Formula, Symmetry, Method, CBM effective mass [m_e]
Al2MoF9, No. 164, r2SCAN+U, 5.40
Na2HoYS4, No. 10, r2SCAN meta-GGA, 0.58
C17H16N2, I41, r2SCAN+rVV10, 18.00
Ca2Cr(PO4)2·2H2O, No. 2, r2SCAN+U, 23.00
Ba4PtTi3O12, P3m1, r2SCAN meta-GGA, 3.00
NiV2O6·4H2O, No. 15, r2SCAN+U, 9.10
Na2Sc2PaSe6, No. 12, r2SCAN+rVV10, 1.10
Ag2Cd(CO3)2, No. 148, r2SCAN meta-GGA, 0.58
C11H9ClN4OS2, No. 2, r2SCAN+rVV10, 11.00
C16H26Cl4N2O8Pt, P-1, r2SCAN+rVV10, 5.00
FrRb2Sb, No. 225, r2SCAN+rVV10, 0.15
Ca(NH3BH3)2(BH4)2, No. 41, r2SCAN+rVV10, 1.30
RbScPo2, No. 166, r2SCAN+rVV10, 0.71
KNH2, P21/m, r2SCAN+rVV10, 0.45
C6H3Li2N3O7, No. 4, r2SCAN+rVV10, 4.40
C8H5N4NaO4, P-1, r2SCAN+rVV10, 6.70